Calculated properties

PBEsol run on MgHf2Zr [P4mm], (110) slab, slab thickness = 10.9 Å finished: calculated VBM–CBM gap = 0.00 eV
PBEsol run on MgIrZn [I4mm] finished: lowest ω_opt(Γ) (< 0 if imaginary) = 164.5 1/cm
r²SCAN run on Cu5Si2S7 [C2] finished: a-axis lattice constant = 11.51 Å, b = 5.278 Å, length of lattice vector c = 8.126 Å
rev-vdW-DF2 run on Ca2AgCu3Sn4 [P-4m2], neutral Cu_Sn center (site 1 of 3), 30-atom supercell, referenced to the pure elements (remark: doubtful: it includes the strain energy of another functional's geometry) finished: E_form = 0.20 eV
PET-OMAD-S+D3(BJ) (machine-learned potential) run on ZrSe5 [Cmcm], 2D sheet, 1L finished: E_form = -0.56 eV/atom
MACE-MPA-0 (machine-learned potential) run on TaNb3AsP3 [Cm], Sb_P center (site 5 of 6), 1/12 substitution finished: substitution energy E_sub = 2.40 eV
r²SCAN run on Ti3CrCN3 [R3m] finished: E_form = -1.47 eV/atom
PBEsol run on NiCuAl3 [R3m] finished: V/N = 13.4 Å^3/atom
rMS-RPBEl run on WRh5 [P-62m] finished: average DOS within approximately ±0.2 eV of the Fermi level = 1.035 states/eV per atom
PBEsol run on Mg2Zn4S5Te [P3], neutral Zn vacancy (next to 3 S and 1 Te), 36-atom cell (remark: doubtful: the moment doesn't fit the electron count, so bands are partly filled on this k-mesh) finished: total spin magnetic moment of the cell = 1.871 μ_B, largest local magnetic moment (spin contribution) = 0.284 μ_B
PBEsol+SOC run on Ca4MnHgO6 [C2/m] finished: net spin moment = 0.42 μB/atom
BEEF-vdW run on HfSn2S4Se2 [C2/m], 2D sheet, 2 monolayers finished: m_e* = 0.69 m0
r²SCAN run on PtAgO2 [P2/m], (001) surface, 14.0 Å film finished: mean nearest-neighbour distance = 2.041 Å, film thickness (nucleus to nucleus) = 12.34 Å, closest atom–atom distance = 1.987 Å
PET-OMat-S+D3(BJ) (machine-learned potential) run on WMo3S8 [P-6m2], neutral S vacancy (site 4 of 4), 48-atom cell, from the pure elements finished: E_form = 3.39 eV
rev-vdW-DF2 run on CaCu2Al [R3m], (11-20) slab, slab thickness = 10.4 Å finished: calculated VBM–CBM gap = 0.00 eV
MGGAC run on Cs2CoSiO4 [Cmc21] finished: largest local magnetic moment (spin contribution) = 2.674 μ_B
r²SCAN+rVV10 run on RhSbO4 [P21/c] finished: m_h* (harmonic average over directions) = 2.690 m0
HSE06 run on CaLa2Ag6 [P6/mmm], (10-10) slab, slab thickness = 7.1 Å finished: calculated VBM–CBM gap = 0.00 eV
HSE03 run on Ir2O2F3, (001)-oriented slab, thickness ≈ 11 Å, indices referred to the ordered cell, Br substituted for the outermost F finished: net spin moment = 0.14 μB/atom
rev-vdW-DF2 run on ZrI2Br [Amm2] finished: average DOS within approximately ±0.4 eV of the Fermi level = 0.603 states/eV per atom
LDA run on MgCd3STe3 [R3m] (remark: doubtful: it includes the strain energy of another functional's geometry) finished: E_form = -0.48 eV/atom
PBEsol run on TiCrN2 [P-3m1], Sn_Cr center (site 1 of 2), 1/12 substitution (remark: not the ground state) finished: average DOS within approximately ±0.4 eV of the Fermi level = 0.524 states/eV per atom, spin polarization near the Fermi level = 30.36 %, total spin magnetic moment of the cell = 26.14 μ_B, largest local magnetic moment (spin contribution) = 2.312 μ_B
HSEsol run on Sn3Ge2Si [I-4m2], (100) surface, 6.5 Å film, hydrogen-capped finished: calculated lowest direct band-gap energy E_dir = 1.821 eV
r²SCAN run on ZrFe6Ge6 [P6/mmm], (10-11) surface, 3.8 Å film (remark: not the ground state; doubtful) finished: surface energy σ = 1.38 J/m²
r²SCAN+D3(BJ) run on Ba2ThAg2Se5 [C2/m], (100) slab, slab thickness = 19.0 Å finished: E_vac − E_VBM = 4.34 eV
r²SCAN+SOC run on TaPd [P4/mmm], (101) slab, slab thickness = 11.5 Å finished: calculated VBM–CBM gap = 0.00 eV
HSE06 run on Zr2InAl [I-4m2], (100) slab, slab thickness = 8.3 Å finished: E_vac − E_F = 3.76 eV
optPBE-vdW run on Ta2Ni2GeSi [Pmc21], Ga_Si center, 1/4 substitution (remark: doubtful: it includes the strain energy of another functional's geometry) finished: substitution energy E_sub = 0.94 eV
r²SCAN+D3(BJ) run on Y4PdGa12 [Im-3m], Sc substituting for Y, 25% Sc finished: average DOS within approximately ±0.4 eV of the Fermi level = 0.249 states/eV per atom
rMS-RPBEl run on Zr2TiNbN4 [P4mm], neutral V_N center (next to 1 Ti and 5 Zr), periodic cell with 32 atoms finished: average DOS within approximately ±0.4 eV of the Fermi level = 0.396 states/eV per atom
r²SCAN run on Ni3Ge2 [R-3m], (0001) slab, slab thickness = 12.2 Å finished: average DOS within approximately ±0.2 eV of the Fermi level = 0.593 states/eV per atom
r²SCAN run on Pt5Ni4 [C2/m], (001) surface, 7.6 Å film finished: E_vac − E_F = 4.77 eV